Calculated properties

With r2SCAN+rVV10, we obtain for the band of the Mo-Cl stretch of Cl bonded to Mo and Ti (mixed with the motion of the slab's own bonds; 2 modes per cell) at the reacting site after the step MoO2Cl2 → MoO2Cl* + Cl* on adsorbate-free TiN(100) (in-plane cell area of 1.2 nm²) (remark: not checked against measurements; the product may have lower forms; less sure, as it couples to atoms that were held) an infrared band strength per cell for out-of-plane polarisation of 12 km/mol. Calculations on the band of the antisymmetric deformation of CH3 bonded to C (4 modes per cell) at the reacting site after the step O-H* + Hf(MeCp)2Me(OMe) → O-Hf(MeCp)2Me* + MeOH on α-cristobalite SiO2(101) slab bearing 4.9 single silanols (≡Si-OH) per square nanometer of surface (in-plane cell area of 1.6 nm²) with rev-vdW-DF2 (remark: not checked against measurements; the product may have lower forms) yield an infrared band strength per cell for out-of-plane polarisation of 13 km/mol. Calculations on the band of the Ge-H stretch of GeH bonded to three Si (one mode per cell) at the reacting site after the step H2O(g) → OH* + H* (at the two atoms of one dimer (bare Si and bare Ge)) on (001) face of silicon (2×1 structure, rest of the surface covered with H) (in-plane cell area of 2.4 nm²) with rev-vdW-DF2 (remark: not checked against measurements; the product may have lower forms) yield an infrared band strength per cell for out-of-plane polarisation of 23 km/mol. With PBEsol, we obtain for the band of the Ir-C stretch of CH3 bonded to Ir (one mode per cell) at the reacting site after the step GaMe3 → GaMe2* + Me* on bare Ir(111) (1.0 nm² cell) (remark: not checked against measurements; the product may have lower forms) an infrared band strength per cell for out-of-plane polarisation of 0.0 km/mol. Calculations on the band of the symmetric C-H stretch of CH3 bonded to O (one mode per cell) at the reacting site before the step OMe* → H2C=O* + H* (earlier: OMe is adsorbed alone) on bare Mo(110) (1.1 nm² cell) with PBEsol (remark: not checked against measurements) yield an infrared band strength per cell for out-of-plane polarisation of 17 km/mol. Calculations on the band of the C-H stretch of CH3 bonded to Si and W (mixed with the antisymmetric C-H stretch of CH3 bonded to N; the higher in wavenumber of 2 such; 2 modes per cell) at the reacting site after the step SiMe3(NMe2) → SiMe3* + NMe2* on clean W(110) surface (in-plane cell area of 1.1 nm²) with rev-vdW-DF2 (remark: not checked against measurements; the product may have lower forms) yield an infrared band strength per cell for out-of-plane polarisation of 9.4 km/mol. Calculations on the band of the rock of SiH3 bonded to Si (mixed with the motion of the slab's own bonds; 4 modes per cell) at the reacting site after the step Si2H6(g) → SiH3* + SiH3* (at the two atoms of one dimer (bare Si and bare Si)) on 2×1-reconstructed (001) face of Si0.5Ge0.5 otherwise covered with hydrogen (in-plane cell area of 2.5 nm²) with rev-vdW-DF2 (remark: not checked against measurements; the product may have lower forms) yield an infrared band strength per cell for out-of-plane polarisation of 0.9 km/mol. With r2SCAN+rVV10, we obtain for the band of the Al-O stretch of OH bonded to Al (mixed with the Al-O stretch of O bonded to Al, Ga and Zn; the higher in wavenumber of 2 such; one mode per cell) at the reacting site after the step O-AlMe(OiPr)* + H2O → O-Al(OH)(OiPr)* + CH4 (earlier: AlMe2(OiPr) monomer binds at O-H and loses Me as CH4) on a-InGaZnO4 surface at a coverage of 6.9 OH/nm² (in-plane cell area of 1.2 nm²) (remark: not checked against measurements; one small patch, and a learned potential made the glass; the product may have lower forms) an infrared band strength per cell for out-of-plane polarisation of 120 km/mol.